With r2SCAN on HSE06 geometries, we obtain for the Cu$_{\mathrm{i}}$-Sc$_{\mathrm{Hf}}$ complex in monoclinic HfO$_{2}$ (charge +1, spin 1/2, about C1 symmetry, nucleus: Hf with 7 O at 2.05 to 2.22 Å and 1 Cu at 2.59 Å, 2.59 Å from the atom with the most spin) (remark: hardly checked against measurements for such a metal; the isotropic part lacks core polarization) an isotropic ¹⁷⁷Hf hyperfine coupling a of -5.62 MHz and an axial ¹⁷⁷Hf hyperfine coupling b (A∥ = a + 2b) of -0.30 MHz.

With DD-PBE0 on HSE06 geometries, we obtain for the Al$_{\mathrm{Zr}}$-Al$_{\mathrm{Hf}}$ complex in ordered Hf$_{0.5}$Zr$_{0.5}$O$_{2}$ (Pc, monoclinic) (polar orthorhombic phase, Hf and Zr in alternate (001) planes, charge -1, spin 1/2, about C1 symmetry, nucleus: Hf with 7 O at 2.00 to 2.42 Å, 2.42 Å from the atom with the most spin) (remark: this charge is never the stable one; the isotropic part lacks core polarization) an isotropic ¹⁷⁷Hf hyperfine coupling a of -10.7 MHz and an axial ¹⁷⁷Hf hyperfine coupling b (A∥ = a + 2b) of -0.36 MHz.

Calculations on the F$_{\mathrm{O}}$-F$_{\mathrm{O}}$ complex in zircon-type HfSiO$_{4}$ (charge +1, spin 1/2, about C2 symmetry, nucleus: Hf with 8 O at 2.11 to 2.31 Å, 5.52 Å from the atom with the most spin, mean of 2 alike) with HSE06 (remark: this charge is never the stable one; the isotropic part lacks core polarization) yield an isotropic ¹⁷⁷Hf hyperfine coupling a of 2.27 MHz and an axial ¹⁷⁷Hf hyperfine coupling b (A∥ = a + 2b) of 0.12 MHz.